CCHCC* fragmentation step giving CHC* + C2* on an Mo(110) slab / rev-vdW-DF2 (remark: not checked against measurements) / energy of reaction with all species adsorbed separately: -1.02 eV
gas-phase reaction Al(acac)(CH3)2 → Al(acac)(CH3) + CH3, acac: acetylacetonate / ωB97M(2)//PBE0-D3(BJ) (remark: not checked against measurements) / molar reaction enthalpy at 298 K: 336.6 kJ/mol
Rh [Fm-3m], free-standing 0.66 nm thick (111) film, 3 atomic layers, with 8 O atoms/nm² adsorbed in an ordered layer on the top face, 300 K, current along [10-1], by projection on atomic spheres / DFT (r2SCAN) (remark: magnetic here, unlike the bulk, perhaps spuriously; functionals differ widely on its moments) / proportion of the total ballistic conductance G_bal in the oxygen adlayer: 2.2 % / proportion of the total ballistic conductance G_bal in atomic plane 1, counting from the top: 27.9 % / proportion of the total ballistic conductance G_bal in atomic plane 2, counting from the top: 36.5 % / proportion of the total ballistic conductance G_bal in atomic plane 3, counting from the top: 33.4 %
MFM capacitor at V = 0 (film: Pca21 Hf0.5Zr0.5O2 (001), both electrodes: W (110)), 8 cation planes thick, ordered alloy, bcc W strained to fit the film, abrupt single-domain model, polarization counted from cubic fluorite, with Ta in place of all the outermost cations and 1/2 O added for each outermost cation at its top interface, polarized toward the top interface / LDA on r2SCAN+rVV10 geometries (remark: not checked against measurements) / change in the top electron barrier on going from the stoichiometric to the off-stoichiometric interface: -0.58 eV